First-principles data

S on the Al site at the coincidence interface between RuAl(110) and Ta-terminated TaN(0001) in the WC structure, one solute per 1.51 nm² of interface, lattice-matched at 6:10 surface cells with a 24.7° twist, mismatch strain of 1.6% and -0.5% taken up by TaN; RPBE (remark: the same calculation in r2SCAN missed its lab check; an idealized interface, with no sites tried inside the TaN; the conductor would break within itself first); Rice-Wang embrittlement energy per solute atom, signed negative for embrittlers and positive for cohesion enhancers, solute ending up on the RuAl fracture surface -0.36 eV
phosphorus at the coincidence interface of copper (111) with silicon-terminated 3C-SiC(111), one solute per 0.72 nm² of interface, lattice-matched at 13:9 surface cells with a 13.9° twist, mismatch strain of -1.4% and -1.4% taken up by SiC; RPBE (remark: the same calculation in r2SCAN missed its lab check; an idealized interface, with no sites tried inside the SiC; the conductor would break within itself first); effect of solute on work of separation, per solute atom, Rice-Wang (positive = cohesion-enhancing, negative = embrittling), Cu-side fracture surface carrying the solute 0.04 eV
Mn substituting for Al at the Σ5 (310)[001] symmetric tilt grain boundary in L1_2-Al3Sc, one impurity atom per 1.06 nm²; PBEsol (remark: not checked against measurements); Rice-Wang change in cleavage work per impurity atom (negative when embrittling), impurity at its minimum-energy site on either cleaved surface 0.82 eV
Ru-site Ti at the [1-10] symmetric tilt Σ3 (112) grain boundary in CsCl-type RuAl, one impurity atom per 0.87 nm²; RPBE (remark: not checked against measurements); Rice-Wang change in cleavage work per impurity atom (negative when embrittling), impurity at its minimum-energy site on either cleaved surface -1.32 eV